Simulation summary

When Fe1 Ir3 (space group No. 12) is calculated with DFT (r2SCAN), the total magnetic moment per atom is 0.00 μ_B/atom. We ran DFT (r2SCAN) on Eu2 Fe2 Li1 N3 (space group No. 15) and found that its 44 component of the elastic stiffness tensor in Voigt notation is 51.4 GPa, its 55 component of the elastic stiffness tensor in Voigt notation is 65.5 GPa, its 66 component of the elastic stiffness tensor in Voigt notation is 59.4 GPa, its 15 component of the elastic stiffness tensor in Voigt notation is -15.9 GPa, its 25 component of the elastic stiffness tensor in Voigt notation is 5.4 GPa and its 35 component of the elastic stiffness tensor in Voigt notation is -4.3 GPa. We ran r2SCAN+rVV10 on Ag1 Cl8 Rb3 Tl3 (space group No. 12) and found that its size of the spin moment per silver atom with spin-orbit interaction included is 0.39 μ_B. When Ga1 La3 O1 (space group No. 12) is calculated with r2SCAN+rVV10, the logarithmic volume derivative of the magnetic moment is 0.82 and the B is 35.1 GPa. We ran r2SCAN+U on tetragonal Ca3Mn2Ge3O12 garnet and found that its mean Bader charge on calcium atoms is 1.62 e, its mean Bader charge on manganese atoms is 1.90 e, its mean Bader charge on germanium atoms is 2.42 e and its mean Bader charge on oxygen atoms is -1.33 e. When Cs3 Pr1 Se6 Sm2 (space group No. 12) is calculated with r2SCAN+rVV10, the shortest Sm–Se bond length is 2.94 Å, the shortest Pr–Se bond length is 2.99 Å and the shortest Cs–Se bond length is 3.56 Å. When B1 Ga1 Rh3 (space group No. 194) is calculated with DFT (r2SCAN), the principal EFG component Vzz at the B site is 0.23 ×10²¹ V/m², the (Vxx − Vyy)/Vzz at the B site is 0.00, the B quadrupolar coupling constant CQ (absolute value) is 0.226 MHz and the maximum boron nuclear quadrupole resonance (NQR) frequency is 0.113 MHz. When Cl6 Cr1 Cs2 Sr1 (space group No. 139) is calculated with r2SCAN+U+rVV10 shifted to the HSE06 gap, the long-wavelength index of refraction is 1.66, the ion-clamped dielectric constant is 2.77, the 589 nm refractive index is 1.68, the Δn(λ → ∞) is 0.020, the optical birefringence at 589 nm is 0.023 and the Abbe number Vd is 46. When Ca5 In1 Mg2 (space group No. 55) is calculated with DFT (r2SCAN), the worst-axis ρ0λ is 29.2 ×10⁻¹⁶ Ω m². We ran DFT (r2SCAN) on Ga1 H2 Np1 O6 (space group No. 2) and found that its calculated smallest direct gap including spin–orbit coupling (SOC) is 1.06 eV. When ErSi2 (erbium disilicide) (space group No. 63) is calculated with DFT (r2SCAN), the N(EF) is 0.41 per eV per atom. When kermesite (antimony oxysulfide) is calculated with r2SCAN+rVV10, the me* is 0.52 m0.